DFT results

Crystal  System  Theory  Remark  Result
TiN (100), bare  reaction [CHO2]* + Mo(CO)6 → [CHO2]Mo(CO)5* + CO at a full inhibitor layer of HCOOH (bound by HCOOH → CHO2* + ½ H2; 5.6 per nm²), less one molecule per cell,, 1.78 nm² cell, gas at 10 Pa  transition-state theory on rev-vdW-DF2//r²SCAN+rVV10  not checked against measurements; from a constrained structure, not a true saddle; with estimated vibrations  log10 of the back-reaction rate constant in s⁻¹ at 250 °C 8.4; log10 of the fraction of impinging molecules that react at 250 °C -15.2
clean Cu(111)  (1,3-cyclohexadiene)(methylcyclopentadienyl)iridium adsorbed, 0.88 nm² cell, gas at 10 Pa  transition-state theory on optB88-vdW//r²SCAN+rVV10  not checked against measurements  log10 of the equilibrium fractional coverage by the intact molecule at 250 °C, ignoring reactions -6.1
monoclinic HfO2(001) (aminated, bridging NH2: 3.8 nm⁻², bridging OH: 3.8 nm⁻²)  reaction N-H* + RuO4 → N-RuO3(OH)* (with one of the surface's N pulled off it and onto the Ru in the product's settled form), 1.06 nm² cell, gas at 10 Pa  transition-state theory on r²SCAN+rVV10  this method missed its lab check on sticking probabilities; the slab has a lower form  log10 of the back-reaction rate constant in s⁻¹ at 250 °C -2.3
bare Ru(0001)  reaction RuO4 → RuO3* + O* at a full inhibitor layer of butanoic acid (bound by nPrCOOH → C4H7O2* + ½ H2; 6.3 per nm²), less one molecule per cell,, 1.57 nm² cell, gas at 10 Pa  transition-state theory on optB88-vdW//r²SCAN+rVV10  not checked against measurements; from a constrained structure, not a true saddle; the inhibitors move aside, over an unknown barrier; the rate leaves out the wait in a deeper state, so may be far too fast; the top may be a constrained point on the way into the layer; with estimated vibrations  log10 of the back-reaction rate constant in s⁻¹ at 250 °C -27.8; log10 of the fraction of impinging molecules that react at 250 °C -3.1
a-SiO2 (4.1 OH/nm²)  reaction [C6H5O3P]H* + Ru(EtCp)2 → [C6H5O3P]Ru(EtCp)* + EtCpH (Ru(EtCp)2 = bis(ethylcyclopentadienyl)ruthenium) at a full inhibitor layer of phenylphosphonic acid (bound by PhPO3H2 + OH* → PC6H6O3* + H2O; 3.4 per nm²), less one molecule per cell,, 1.45 nm² cell  r²SCAN+rVV10  an unconfirmed saddle; one patch of a glass that a learned potential made; the slab has a lower form  transition-state Bader charge of the reacting H atom 0.49 e; transition-state Bader charge of the reacting Ru atom 0.80 e; transition-state Bader charge of the reacting C atom -0.20 e
clean W(110)  HfCl4 adsorbed on a full inhibitor layer of butylsilane (bound by SiH3(nBu) → SiC4H11* + ½ H2; 4.7 per nm²), 1.48 nm² cell  transition-state theory on optB88-vdW//r²SCAN+rVV10  not checked against measurements; with estimated vibrations  150 °C rate constant for desorption as the intact molecule, as log10(k/s⁻¹) 12.0; 250 °C rate constant for desorption as the intact molecule, as log10(k/s⁻¹) 12.9